Computed values

r²SCAN run on monoclinic Ba₂RhPd (P2₁/m, monoclinic) finished: states at the Fermi level = 0.62 per eV per atom
r²SCAN run on orthorhombic YSc₄O (Cmcm, orthorhombic) finished: states at the Fermi level = 0.89 per eV per atom
r²SCAN run on trigonal ordered ScMg₀.₅Zn₁.₅ (P3̄m1, trigonal) finished: states at the Fermi level = 0.54 per eV per atom
r²SCAN run on LaOs2 (P63/mmc) finished: states at the Fermi level = 0.95 per eV per atom
r²SCAN run on orthorhombic Y₂Ni₅Cu₅ (Pmmm, orthorhombic) finished: states at the Fermi level = 0.36 per eV per atom
r²SCAN run on tetragonal Fe₄Pd₅Cu (P4/mmm, tetragonal) finished: states at the Fermi level = 0.63 per eV per atom
r²SCAN run on Sc6FeCo (I4/mmm) finished: states at the Fermi level = 0.63 per eV per atom
r²SCAN run on Nb4Mo2Al3C3 (C2/c) finished: states at the Fermi level = 0.34 per eV per atom